DFT results

[r2SCAN] intermetallic Pd4Ni5 in I4/mmm, no. 139: minimum optical phonon frequency ω_min at the Γ point (imaginary modes negative) = -479.0 cm-1
[PBEsol] ordered Ga1.5Al0.5Se0.5Te2.5 in Cm, no. 8, N_Se, 1 in every 5 substituted: substitution energy E_sub = 2.41 eV
[HSE06] intermetallic Ti2Nb5Mo in I4/mmm, no. 139, Hf_Nb (14-fold site), 1 in every 20 substituted: substitution energy E_sub = 0.23 eV
[mTASK] yttrium indium telluride Y5InTe4 in I4/m, no. 87: calculated band gap = 0.00 eV
[HSE06] cesium gold fluoride CsAu2F7 in C2/c, no. 15, (001) surface, 9.4 Å thick: IP = 9.22 eV
[HSE06] Ba2Nb5O9 in P4/mmm, In substituting for Nb (5-fold site), 1 in 10: mean density of states in a window of roughly ±0.4 eV centred on E_F = 0.159 states/eV per atom
[LC-ωPBE] ordered CdS0.25Te0.75 in Pmn21, no. 31, Sb_Cd (site 3 of 3), 1 in every 16 substituted (remark: doubtful): calculated maximum gap around the Fermi energy = 5.542 eV
[HSE12+SOC] BaAuSn3 in I4mm: mean density of states in a window of roughly ±0.2 eV centred on E_F = 0.187 states/eV per atom
[vdW-DF-cx] Rb2Cd2OSe2 in C2/m, neutral Cd vacancy, 28-atom cell, from the pure elements (remark: doubtful: it includes the strain energy of another functional's geometry): E_form = 3.48 eV
[PBEsol] BaCu2Te2 in Pnma, (010) surface, 6.6 Å film: IP = 3.77 eV
[r2SCAN] Ti4Cu2O in Fd-3m, Ir substituting for Cu, 1 in 8: unit-cell parameter a = 11.42 angstrom, average distance from the dopant site to its 12 nearest neighbors = 2.737 angstrom, relative variation of the volume per atom = 0.829 %
[WC] ordered Sn0.5Ge0.25Si0.25O2 in Imm2, no. 44, (010) surface, 9.7 Å thick: IP = 7.03 eV
[r2SCAN] chalcopyrite ZGP in I-42d, no. 122, Mg_Zn, 1 in every 8 substituted: unit-cell parameter a = 5.482 angstrom, c-axis length = 10.74 angstrom, average distance from the dopant site to its 4 nearest neighbors = 2.470 angstrom, relative variation of the volume per atom = 1.352 %
[r2SCAN] SrIrNiSb2, (100) film, about 11 Å thick (on the ordered crystal's own axes), with Co for the outermost Ir (remark: doubtful): workfunction = 3.88 eV
[SCAN+rVV10] KMgSbCl6 in P312, no. 149, (11-20) surface, 10.0 Å thick: conduction band minimum below the vacuum level = 3.66 eV
[PBEsol] barium tin sulfide BaSnS3 in Pnma, no. 62, (001) surface, 14.5 Å thick: IP = 4.79 eV
[SOGGA] intermetallic Nb4Mo3Cr in P4/mmm, no. 123, (110) surface, 4.5 Å thick: mean density of states in a window of roughly ±0.2 eV centred on E_F = 1.396 states/eV per atom, spin polarization P close to the Fermi level = -2.23 %, maximum local spin moment = 1.394 Bohr magnetons
[HSE06] zirconium orthosilicate (ZrSiO4) in I41/amd, no. 141, Bi_Si, 1 in every 8 substituted: substitution energy E_sub = 9.82 eV
[HSE06] TaMo3S4Se4, Te substituting for S (site 2 of 4) in a sheet, 1 in 12: substitution energy E_sub = 1.04 eV
[vdW-DF3-opt2] platinum bismuth selenide PtBi2Se in R-3m, no. 166: mean density of states in a window of roughly ±0.4 eV centred on E_F = 0.484 states/eV per atom
[rVV10] HfTaSSe3 in P3m1, no. 156, Ta_Hf (q = 0), 24-site supercell: mean density of states in a window of roughly ±0.4 eV centred on E_F = 0.453 states/eV per atom
[HISS] titanium telluride TiTe4 in P4/mcc, no. 124: mean density of states in a window of roughly ±0.4 eV centred on E_F = 0.139 states/eV per atom
[PET-MAD-S 1.6 (machine-learned potential)] intermetallic IrZn8 in I4/mmm, no. 139: Hill-averaged shear modulus G_H = 17.91 GPa, isotropic Young's modulus in the Voigt–Reuss–Hill (VRH) scheme = 50.65 GPa, elastic stiffness coefficient c11 = 115.6 GPa, elastic stiffness coefficient c12 = 86.18 GPa, elastic stiffness coefficient c13 = 90.56 GPa, elastic stiffness coefficient c33 = 117.2 GPa
[PBEsol] tetragonal barium tungsten oxide, Gd_Ba, 1 in every 4 substituted: substitution energy E_sub = 1.01 eV